Computed values

## interstitial O near the interface of amorphous ZrO2 on amorphous Al2O3, 1.5 Å into the amorphous Al2O3 from interface 1, bonded to 1 Al + 3 Zr at charge +2, bonded to 3 Al + 1 Zr at charge -2
TASK results
remark: one site in one model; a metastable level in HSE06; the glass itself may hold the carrier; includes a wider rearrangement of the stack; not converged with the cell's size; the same calculation in HSE06 missed its lab check
(-1/-2) charge transition level above the a-ZrO<sub>2</sub> VBM: 0.09 eV

## V_O near the a-ZrO<sub>2</sub>/a-SiO<sub>2</sub> interface, 5.7 Å from interface 2 in a-ZrO<sub>2</sub>, coordinated by 3 Zr
TASK results
remark: one site in one model; the glass itself may hold the carrier; the same calculation in HSE06 missed its lab check
(0/-1) charge transition level above the a-ZrO<sub>2</sub> VBM: 4.18 eV
(-1/-2) charge transition level above the a-ZrO<sub>2</sub> VBM: 4.20 eV